DFT results

Q: What does r2SCAN give for cubic Ta3Al2C (P4_132, No. 213) (element: Ta)?
A: The avg. screening shift (Ta 4f7/2) is 0.18 eV.